HSE gives trigonal SnGePb10 [P3m1] (remark: doubtful: it includes the strain energy of another functional's geometry) a heat of formation of 0.24 eV per atom.
PET-MAD-S 1.6 (machine-learned potential) gives HfNi4S4 [I-42m] (+0.5% biaxial strain in the (110) plane) a cell volume per atom of 16.4 Å³ per atom.
LDA (VWN) predicts that gamma-titanium aluminide [P4/mmm] has a density of states N(E) averaged over approximately E_F ± 0.2 eV of 0.939 states/eV per atom and a mean Fermi velocity ⟨v_F⟩ of 3.587 10⁵ m/s.
PBEsol+D3 predicts that RbAuTeSe2 [C2/c] has a cell volume per atom of 28.2 Å³ per atom.
GGA-PBEsol predicts that monoclinic Ba2GeS3 [C2/c] (constrained to the Sr2GeS3 lattice) has a lowest photon energy hν with α ≥ 10 μm⁻¹ of 2.117 eV, an optical reflectance for 589 nm light of 32.60 %, a refractive index at 589 nm of 3.601, an extinction coefficient κ (λ = 589 nm) of 0.449, a refractive index at 193 nm of 1.891 and an extinction coefficient κ (λ = 193 nm) of 1.480.
r²SCAN predicts that RhNiCu5 [Cm] has a cell volume per atom of 11.7 Å³ per atom.
r2SCAN+D3(BJ) predicts that rhombohedral Bi3SbSeTe5 [R3m] (+1% (0001) biaxial strain) has a strain-induced change in total energy of 1.475 meV/atom and a mean in-plane stress σ_∥ (positive = tensile) of 0.709 GPa.
r2SCAN+D3(BJ) gives C8H5FN2O6 [P-1] a cell volume per atom of 10.2 Å³ per atom.